When one N2 molecule on free-standing monolayer h-BN with a triangular 16-atom hole (ten B and six N) whose 12 rim atoms are replaced by O (the relaxed defect's two sides differ, and one is called the upper, in its physisorption well on the way in from above) is calculated with r²SCAN+rVV10, the height of its centre of mass above the sheet's mid-plane is -0.01 Å, the in-plane distance from the molecule's centre of mass to the defect centre is 0.57 Å, the acute angle between the molecule's axis and the sheet's normal is 0 deg, the q_Bader(molecule) is 0.00 e, the distance between the closest pair of molecule N and sheet O atoms is 3.52 Å and the molecular N-N bond length is 1.098 Å.